Computed values

Calculations on Mo<sub>3</sub>Co<sub>2</sub>BeC [Fd-3m] with r2SCAN yield a bulk elastic modulus of 257 GPa. Calculations on Fe5B3 [I4/mcm] with r2SCAN yield an energy relative to the most stable decomposition products of 12 meV atom⁻¹ and a DOS at E<sub>F</sub> of 0.46 per eV per atom. Calculations on HoMnPS [P3m1] with r²SCAN+rVV10 (remark: 4f moments left out) yield a maximum on-site magnetic moment of 4.13 Bohr magnetons, a magnetic polarization J of 0.00 T, a magnitude of the spin polarization at the Fermi level of 0.00 % and an energy of the lowest non-ferromagnetic order relative to the ferromagnetic state of -180 meV per magnetic atom. With r2SCAN, we obtain for Sr<sub>2</sub>NiO<sub>4</sub> [I4/mmm] a mean energy of the filled oxygen p states of -1.87 eV. Calculations on MgZrSe<sub>3</sub> [C2/m] with r²SCAN+rVV10 yield a theoretical band gap of 1.13 eV. Calculations on FeGeF<sub>7</sub> [P4<sub>2</sub>/mmc] with r²SCAN+U+rVV10 yield a maximum on-site magnetic moment of 3.80 Bohr magnetons, a magnetic polarization J of 0.00 T and an energy of the lowest non-ferromagnetic order relative to the ferromagnetic state of -1 meV per magnetic atom. Calculations on BiMnF<sub>6</sub> [P-1] with r²SCAN+U+rVV10 yield an enthalpy of formation of -2.65 eV atom⁻¹. When ZnSiO3 (R-3) is measured, the density is 5.253 g/cm³ (ilmenite, X-ray density, powder X-ray diffraction). Calculations on ilmenite-type ZnSiO<sub>3</sub> [R-3] with HSE06 yield a theoretical minimum direct energy gap of 6.15 eV, a volumetric mass density of 5.24 g cm⁻³ and an energy relative to the most stable decomposition products of 142 meV atom⁻¹. Calculations on Bi<sub>2</sub>WTe<sub>5</sub> [P-1] with r²SCAN+rVV10 yield an atomic volume of 31.8 Å^3/atom. With r²SCAN+rVV10, we obtain for Ag<sub>2</sub>CdGeTe<sub>4</sub> [P-42m] an atomic volume of 31.7 Å^3/atom. Calculations on NaAgO2 [C2/m] with r2SCAN yield an enthalpy of formation of -0.79 eV atom⁻¹. Calculations on Al(AsF<sub>6</sub>)F<sub>2</sub> [P-1] with r2SCAN yield a bulk elastic modulus of 18 GPa. Calculations on ZrVSbO<sub>7</sub> [P4<sub>2</sub>/mmc] with r²SCAN+rVV10 yield a net spin moment of 0.00 μB per atom. With r2SCAN, we obtain for Ti<sub>2</sub>TaC [P2<sub>1</sub>/m] a volumetric mass density of 8.33 g cm⁻³, an energy relative to the most stable decomposition products of 42 meV atom⁻¹, an atomisation energy per atom of 6.76 eV atom⁻¹ and a DOS at E<sub>F</sub> of 0.82 per eV per atom. With r2SCAN, we obtain for Cd<sub>3</sub>IrO<sub>6</sub> [P-31c] (remark: the magnetic order is undecided) a net spin moment of 0.00 μB per atom. Calculations on Y9C [R-3m] with r2SCAN yield an enthalpy of formation of -0.11 eV atom⁻¹.